Crystal, Space group, Functional, Cell volume per atom [Å3/atom]
O6 Ru1 W2, P4_2/mnm, r2SCAN, 11
Sc3BiAs, P4/nmm, r2SCAN, 23